When a Zn atom (bonded to 4 O at 1.91 to 2.06 Å) (the 2nd highest in coupling of 3 such) in amorphous Ga-Zn oxide (Ga:Zn = 1:2) (defect-free, quenched sample 4) is calculated with r2SCAN with semicore states (remark: such values missed their lab check; a learned potential made the glass), the ⁶⁷Zn NQCC (C_Q) is -14.4 MHz.
When a Zn atom (bonded to 4 O; 3.80 Å from the defect) at an O vacancy holding two H (charge +2; as one H on metal and a hydroxyl; the missing O was bonded to 1 In, 1 Ga and 1 Zn; nearest metals Zn at 1.9 Å, Ga at 1.9 Å, In at 2.3 Å, Ga at 3.3 Å and In at 3.7 Å) in amorphous oxide with a metal composition of In:Ga:Zn = 3:2:1 is calculated with LAK on r2SCAN geometries (remark: such values missed their lab check; a learned potential made the glass), the ⁶⁷Zn NQCC (C_Q) is -18.7 MHz.
When a Zn atom (bonded to 3 O; to 4 O without the defect; 1.70 Å from the defect) at an O vacancy holding one H (charge -1; as H on metal; the missing O was bonded to 1 In and 2 Zn; nearest metals Zn at 1.7 Å, In at 1.9 Å, Zn at 2.0 Å, Zn at 3.1 Å and Zn at 3.4 Å) in amorphous In-Zn oxide (In:Zn = 1:1) is calculated with LAK on r2SCAN geometries (remark: such values missed their lab check; a learned potential made the glass; it may ionize in a larger cell; metals trap two of the electrons, and in HSE06 such forms are almost never as stable as charge +1), the ⁶⁷Zn NQCC (C_Q) is 20.5 MHz.
We ran DFT-r2SCAN on a Zn atom (bonded to 4 O; 3.67 Å from the defect) at an O vacancy holding two H (charge 0; as two H on metals; the missing O was bonded to 4 Zn; nearest metals Zn at 2.0 Å, Zn at 2.1 Å, Zn at 2.4 Å, Zn at 2.8 Å and Zn at 2.9 Å) in amorphous Ga-Zn oxide (Ga:Zn = 1:5) (remark: such values missed their lab check; a learned potential made the glass; includes a lasting rearrangement of the glass) and found that its ⁶⁷Zn NQCC (C_Q) is 20.2 MHz and its η<sub>Q</sub> is 0.60.
We ran HSE06 on r2SCAN geometries on a Zn atom (bonded to 4 O; 2.82 Å from the defect) at interstitial H (charge -1; as H on metal; nearest metals Zn at 1.7 Å, In at 2.0 Å, Zn at 2.8 Å, In at 3.3 Å and Zn at 3.4 Å) in amorphous In-Ga-Zn oxide (In:Ga:Zn = 1:1:4) (remark: such values missed their lab check; a learned potential made the glass; usually not the lowest form at this charge) and found that its ⁶⁷Zn NQCC (C_Q) is 22.4 MHz.
We ran HSE06 on r2SCAN geometries on a Zn atom (bonded to 4 O; 2.99 Å from the defect) at interstitial H (charge -1; as H on metal; nearest metals Zn at 1.7 Å, Zn at 1.8 Å, Zn at 2.4 Å, Zn at 3.0 Å and Zn at 3.3 Å) in a-InZnO (In:Zn = 1:3) (remark: such values missed their lab check; a learned potential made the glass; it may ionize in a larger cell; usually not the lowest form at this charge) and found that its ⁶⁷Zn NQCC (C_Q) is -23.5 MHz.
When a Zn atom (bonded to 4 O; 3.43 Å from the defect) at an O vacancy holding one H (charge +1; as H on metal; the missing O was bonded to 1 In and 3 Zn; nearest metals In at 2.0 Å, Zn at 2.1 Å, Zn at 2.3 Å, Zn at 3.1 Å and Zn at 3.2 Å) in a-InZnO (In:Zn = 1:5) is calculated with DFT-r2SCAN (remark: such values missed their lab check; a learned potential made the glass), the ⁶⁷Zn NQCC (C_Q) is -6.9 MHz and the η<sub>Q</sub> is 0.72.
When a Zn atom (bonded to 4 O; 3.93 Å from the defect) at an O vacancy holding one H (charge +1; as H on metal; the missing O was bonded to 2 In and 2 Zn; nearest metals Zn at 2.0 Å, In at 2.1 Å, Zn at 2.1 Å, In at 2.5 Å and Zn at 2.9 Å) in a-InZnO (In:Zn = 1:2) is calculated with DFT-r2SCAN (remark: such values missed their lab check; a learned potential made the glass), the ⁶⁷Zn NQCC (C_Q) is 31.1 MHz and the η<sub>Q</sub> is 0.19.